Crystal, Space group, Method, Result
monoclinic Ba2CaF14FeV2, No. 15, r2SCAN+U, "F 2p orbital occupancy per atom 5.7; fluorine 2p band centre (filled states only, valence band top at zero) -5.11 eV"
NiRhIr2, C2/m, DFT-r2SCAN, site-resolved magnetic moment (Ni) 0.81 μB; site-resolved magnetic moment (Rh) 0.23 μB; site-resolved magnetic moment (Ir) 0.13 μB
tetragonal B4Ir4Sc, No. 137, DFT-r2SCAN, Im ε_inter at ħω = 3 eV 16; Im ε_inter at ħω = 5 eV 10
orthorhombic LaPdSi2, No. 63, DFT-r2SCAN, bulk modulus B0 111 GPa
rhombohedral HNbTe2, No. 160, r2SCAN+rVV10, effective density of states in the valence band at 300 K 6.7e+19 cm⁻³; energy separation ΔE to the next valence band 0.17 eV
AgSe, C2/c, DFT-r2SCAN, Ag-4d N(EF) per eV per Ag atom 0.15; Se-4p N(EF) per eV per Se atom 0.50
rhombohedral AlO6PtSr2, No. 166, DFT-r2SCAN, ⟨μ_spin(Pt)⟩ including induced moments 0.94 μB
monoclinic Cr3Mn3O8, No. 12, r2SCAN+U, electron effective mass for density of states calculations 2.1 m_e; effective density of states for electrons at T = 300 K 7.7e+19 cm⁻³; CB1–CB2 separation within the CBM spin channel 1.46 eV; opposite-spin CB edge relative to the overall CB minimum 1.31 eV; hole effective mass mh* 2.2 m_e; density of states effective mass of holes 2.5 m_e